WNbTe4 [P-6m2] (-2% equibiaxial strain in (0001)) was studied in rev-vdW-DF2, where its out-of-plane strain normal to (0001) equals 1.520 %.
Al2AsSb [R3m] (-1.5% biaxial strain in the (0001) plane) was studied in LDA, where its out-of-plane strain normal to (0001) equals 0.844 %.
Within PBEsol, ZnMn3O7 [R-3] (-2% biaxial strain in the (0001) plane) is found to have an out-of-plane strain normal to (0001) of 2.140 %.
Within PBE+D3(BJ), 1T-TiSe2 [P-3m1] (+3% biaxial strain in the (0001) plane) is found to have an out-of-plane strain normal to (0001) of -1.448 %.